| Compound | Space group | Case | Method | Remark | Result |
|---|---|---|---|---|---|
| gaseous NiCl(OH)⁺ | - | quartet, cation of: chloro(hydroxo)nickel | ωB97X-D3(BJ) | - | harmonic vibrational frequency of mode 1 of 6 (ascending order) 80 cm^-1; harmonic vibrational frequency of mode 2 of 6 (ascending order) 97 cm^-1; harmonic vibrational frequency of mode 3 of 6 (ascending order) 345 cm^-1; harmonic vibrational frequency of mode 4 of 6 (ascending order) 519 cm^-1; harmonic vibrational frequency of mode 5 of 6 (ascending order) 690 cm^-1; harmonic vibrational frequency of mode 6 of 6 (ascending order) 3764 cm^-1 |
| aqueous [Hg(CH₃N₅)(OH)(H₂O)₂]⁺ ion | - | distorted seesaw, singlet, ligand bound by 1 ring N, protonated at ring N; ligand, in any protonation state: 5-aminotetrazolate | ωB97M-V/SMD//B3LYP-D4 with no outer waters | - | ε_HOMO -9.902 eV; lowest virtual orbital energy εL (possibly a diffuse state) 0.341 eV; continuum solvation free energy ΔG_solv -343.8 kJ mol⁻¹; total dipole moment (COM origin) 16.53 D |
| initially bare Si0.5Ge0.5(100), with buckled dimers (p(2×2)), after adsorbing 1.6 Br per nm² | - | removal of one surface atom as SiBr(g), 1.23 nm² cell | rev-vdW-DF2//r2SCAN+rVV10 | not checked against measurements; an upper bound; one random arrangement of the alloy | ΔE_rem (minimum over sites found, any ligands supplied by the surface) 4.52 eV |
| clean Si(001)-(2×1) with one top-layer Sb neighbour that is not bonded to the reaction site, at the nearest like site | - | reaction BH3(g) → BH2* + H* (dissociative adsorption) at the two atoms of one dimer (bare Si and bare Si), 2.36 nm² cell | r2SCAN+rVV10 | - | ZPE correction to the activation barrier, relative to the adsorbed state -0.05 eV; ZPE(TS) − ZPE(separated reactants) 0.06 eV; change in zero-point energy on adsorption, before reaction 0.10 eV; zero-point energy correction to the reaction energy from the separated reactants to the product 0.07 eV |
| *SiCl₂I₂ → *SiCl₂I + *I on NbSi₂(10-12) (Si-terminated) | - | - | harmonic transition-state theory on rev-vdW-DF2 | this method missed its lab check on barriers; the saddle is mainly another motion than the bond's breaking | log₁₀ of the forward rate constant kf (s⁻¹) at 200 °C 10.7; log₁₀ of the forward rate constant kf (s⁻¹) at 300 °C 11.0; log₁₀ of the forward rate constant kf (s⁻¹) at 400 °C 11.2; log10 of the backward rate constant in site⁻¹ s⁻¹ at 300 °C and unit coverages -3.8; log10 of the fraction of gas-phase collisions with the surface that lead to reaction at 300 °C -0.7 |
| wz-AlN with a cation-site Gd concentration of 8.33% | - | (0001) film at 0% biaxial strain, one quasi-random Al44Gd4N48 cell, lowest unconstrained path found for polarization reversal in 48 formula units | DFT-PBEsol | not checked against measurements | barrier height for polarization switching 70.6 meV per formula unit |
| the gas-phase reaction CH3CH(CH3)NCHCH3 → CH3CHNCHCH3 + CH3 | - | - | optB88-vdW//PBE0-D3(BJ) | not checked against measurements | heat of reaction, ΔH, at 298 K 294.7 kJ mol⁻¹ |
| polar orthorhombic (Pca21) HfO2 | - | clamped to the polar phase's (101) plane at -1% biaxial strain, in its own lowest orientation | r2SCAN+rVV10 | - | cell volume normalised by the number of cation sites 32.72 Å^3; mean in-plane stress (tensile positive) -4.2 GPa |
| aqueous cleavage of the B-O bond of B(OH)2-OSi(OH)3 (a cluster model of borosilicate glass) by H2O2 (keeping its O-O bond) | - | 3 further explicit waters, etchant at 1 mol/L, associative path | ωB97M-V/C-PCM//B3LYP-D4 | this method missed its lab check; the change with temperature is unreliable | log10(k_Eyring/s⁻¹) per bond at 80 °C with 1 mol/L etchant 0.8 |
| amorphous In-Ga-Zn-O (In:Ga:Zn = 2:1:2) | - | Zn atom (bonded to 4 O; 3.73 Å from the defect) at an O vacancy holding two H (charge +2; as one H on metal and a hydroxyl; the missing O was bonded to 3 In and 1 Ga; nearest metals Ga at 1.8 Å, In at 2.3 Å, In at 2.5 Å, In at 2.5 Å and Ga at 3.6 Å) | DFT-r2SCAN | not checked against measurements; a learned potential made the glass; without the cell's charged background, about 0.2 eV higher per unit of positive charge; with the core hole its sign may differ | initial-state Zn 1s core-level shift (CLS) from the mean Zn binding energy in the defect-free film -0.06 eV; defect-induced initial-state shift in the Zn 1s binding energy of the same atom -0.02 eV |
| cubic indium monophosphide (InP) | F-43m, no. 216 | (111) coherent twin boundary, a rotation twin, with 2×10²⁰ free electrons per cm³ | HSE06 on r2SCAN geometries | not checked against measurements; the cell has little or no gap | fault energy per unit area 9.2 mJ/m² |
| gas-phase dissociative electron attachment e⁻ + ZnMePh → ZnPh + CH3⁻ | - | - | B2GP-PLYP-D3(BJ)//ωB97X-D3(BJ) | not checked against measurements | reaction threshold energy from thermochemistry at 0 K 3.13 eV |
| elementary step SiCl(ads) + H(ads) → HCl(ads) + Si(ads) on W(110) | - | - | rev-vdW-DF2 | not checked against measurements | energy change of the surface reaction, each species adsorbed on its own 1.67 eV |
| single Re atom on a freestanding h-BN sheet, one layer thick, with one B atom removed | - | - | r2SCAN+rVV10 | this method missed its lab check | energy relative to bulk Re at its deepest site -1.12 eV; saddle-point energy for Re permeation through the sheet, relative to bulk Re 0.01 eV; most favorable site energy, adatom on the perfect sheet as reference -8.85 eV; transition-state energy for passing through the sheet, relative to an adatom on the pristine sheet -7.73 eV |
| amorphous indium-gallium oxide (3:1 In:Ga) | - | Ga atom (bonded to 4 O; 2.17 Å from the defect) at an O vacancy holding one H (charge +1; as H on metal; the missing O was bonded to 1 In and 2 Ga; nearest metals Ga at 1.8 Å, Ga at 2.2 Å, In at 2.3 Å, In at 3.2 Å and Ga at 3.2 Å) | HSE06 on r2SCAN geometries | such values missed their lab check; a learned potential made the glass | ⁷¹Ga NMR quadrupolar coupling parameter C_Q 41.8 MHz |
| formation of [MnF₂(H₂O)₄]⁺ from [MnF(H₂O)₅]²⁺ and F⁻ in water with loss of H₂O | - | - | LC-ωPBE-D3(BJ)/SMD//B3LYP-D4 with no outer waters | the same calculation in ωB97M-V/SMD missed its lab check; the method's mean absolute error on like measurements is 8.8 log units | lg K for complex formation at 25 °C 24.3 |